Compound & System & Method & Remark & Spin-up minus spin-down s-electron count in the atomic PAW sphere [electrons] & p-electron spin moment of the atom within its PAW sphere [electrons] \\
\hline
amorphous InGaZnO₄ quenched at 3 K/ps & O atom (neighbours Zn at 1.99 Å (which has 5 O), Zn at 2.03 Å (5 O), Zn at 2.06 Å (4 O), In at 2.19 Å (4 O); 3.07 Å from the defect) at an O vacancy holding one H (charge 0; as H on metal; the missing O was bonded to 1 In, 1 Ga and 1 Zn; nearest metals Ga at 2.0 Å, In at 2.0 Å, Zn at 2.1 Å, Zn at 2.8 Å and Ga at 3.0 Å) & HSE06 on r²SCAN geometries & a learned potential made the glass; it may ionize in a larger cell; this form is never the stable one in HSE06 & 0.009 & 0.046 \\